DFT results

crystal; space group; method; E_form [eV atom⁻¹]
TiV2O4; #62; r²SCAN+U; -2.62